Simulation summary

We ran r2SCAN on cubic MgIrAgAl (F-43m) (lattice fixed to that of MgIrRhAl) (remark: without LO-TO splitting) and found that its highest-frequency Γ mode without LO–TO splitting is 359 cm^-1. When orthorhombic Sn4SiGe3 (Pmm2) is calculated with PBEsol (remark: without LO-TO splitting), the highest-frequency Γ mode without LO–TO splitting is 329 cm^-1. We ran PBEsol on cubic manganese monogermanide (P213) (at 10 GPa) (remark: without LO-TO splitting) and found that its highest-frequency Γ mode without LO–TO splitting is 357 cm^-1. We ran r2SCAN on ZnAlBS4 (I-4) (remark: without LO-TO splitting) and found that its highest-frequency Γ mode without LO–TO splitting is 649 cm^-1. When SnGe3O4 (P1) is calculated with LDA (remark: without LO-TO splitting), the highest-frequency Γ mode without LO–TO splitting is 586 cm^-1. When orthorhombic Si2CN4 (Aea2) (+2.4% [100] uniaxial strain, lateral dimensions fixed) is calculated with HISS (remark: without LO-TO splitting), the highest-frequency Γ mode without LO–TO splitting is 2369 cm^-1. We ran r2SCAN on Cu3Au-type VIr3 (at 6 GPa) (remark: without LO-TO splitting) and found that its highest-frequency Γ mode without LO–TO splitting is 190 cm^-1. We ran PET-OMat-S (machine-learned potential) on orthorhombic Gd3C (Immm) (remark: without LO-TO splitting) and found that its highest-frequency Γ mode without LO–TO splitting is 325 cm^-1. When rhombohedral Y2In2GaN5 (R-3m) (ε_biax = -0.75% in the (10-10) plane) is calculated with r2SCAN (remark: without LO-TO splitting), the highest-frequency Γ mode without LO–TO splitting is 605 cm^-1. When delta′-niobium mononitride (P63/mmc) (+1.6% [0001] uniaxial strain, lateral dimensions fixed) is calculated with LDA (remark: without LO-TO splitting), the highest-frequency Γ mode without LO–TO splitting is 655 cm^-1. When MgP2O6 (P-31m) (on the lattice of MgAs2O6) is calculated with r2SCAN (remark: without LO-TO splitting), the highest-frequency Γ mode without LO–TO splitting is 812 cm^-1. We ran r2SCAN on Sc2AuAl (P4/mmm) (remark: without LO-TO splitting) and found that its highest-frequency Γ mode without LO–TO splitting is 270 cm^-1. We ran HSE12s on trigonal In7Pb2 (P-31m) (remark: without LO-TO splitting) and found that its highest-frequency Γ mode without LO–TO splitting is 106 cm^-1. When hexagonal Au2Cu3In (P-62m) is calculated with PBEsol (remark: without LO-TO splitting), the highest-frequency Γ mode without LO–TO splitting is 209 cm^-1. We ran SevenNet-l3i5 (machine-learned potential) on In5Sn (C2/m) (remark: without LO-TO splitting) and found that its highest-frequency Γ mode without LO–TO splitting is 80 cm^-1. We ran PBEsol on tetragonal ScAuF4 (P4/mmm) (remark: without LO-TO splitting) and found that its highest-frequency Γ mode without LO–TO splitting is 449 cm^-1.